Formula	System	Method	Remark	Electron affinity [eV]
ordered W0.75Mo0.25S2	isolated sheet, ΔL/L_0 = +2% along the in-plane direction orthogonal to a shortest lattice vector, other dimensions clamped	PBEsol	-	4.11
SSeZr	isolated sheet	PBEsol	doubtful	5.20
GaIn2SSe2	isolated sheet	LAK	doubtful	4.01
MgO	isolated sheet	PBEsol	-	1.97
CdBr2	sheet, -0.75% biaxial strain in its plane	HSE06	-	3.79
GaTe	isolated sheet	LDA	-	3.98
GeS2Se2Sn	isolated sheet, ε_biax = +1.2% in plane	PBE+D3(BJ)	-	5.61
RhS4Ta	isolated sheet	PBE	-	5.46
Al2MgS4	isolated sheet	SCAN	-	3.03
ordered ZrS1.5Se0.5	isolated sheet	PBE	doubtful	5.43
Br2Ca	isolated sheet, in the PbBr2 lattice	RPBE	-	2.42
Sb2Te3	isolated sheet, uniaxial ε = -1.6% along the shortest lattice translation	HSE06@PBE	-	4.08
BrCrO	isolated sheet, ε_biax = +3% in plane	HSEsol	doubtful: the step to a band edge, which was taken from another method's bands, may not hold here	4.45
HgPS2Se	isolated sheet, in the HgSbSeS2 lattice	LAK	-	4.21
ordered Sn0.5Ge0.5S2	isolated sheet	WC	-	5.89
HfSe6Sn2	isolated sheet, ε_biax = +1.5% in plane	PBEsol	-	5.64
ordered Mo0.5W0.5S2	isolated sheet	r2SCAN	-	4.26
AsBrZr	isolated sheet, uniaxial strain ε_yy = +2.4%, y in-plane and ⊥ shortest lattice vector	PW91	doubtful	3.61
BiSbSnTe4	isolated sheet	HSE06@PBE	-	4.25
GaSe	isolated sheet, ε_biax = +4% in plane	LDA	-	4.63
GaS	sheet, +3.6% biaxial strain in its plane	PBE	-	4.68
As2Se3	isolated sheet, in the Sb2Se3 lattice	RPBE	-	5.03
GaLiSSe	isolated sheet, in the InGaSSe lattice	HSE06	doubtful	3.04
Hf2ZrS4Se2	sheet, +3.2% uniaxial strain along a shortest lattice vector	PBEsol	-	5.12